Computed values

1. ordered Sc0.6In0.4N in #71: DFT-PBEsol cell length a 3.225 Å, length of lattice vector b 4.548 Å, unit cell dimension c 15.98 Å
2. Sn3SiGe2C6 in Cm: DFT-PBE cell length a 5.898 Å, length of lattice vector b 10.22 Å, unit cell dimension c 5.914 Å, D_calc 5.943 g cm⁻³, ⟨dNN⟩ 1.994 Å, ∠(a, c) of the conventional cell 109.4 degrees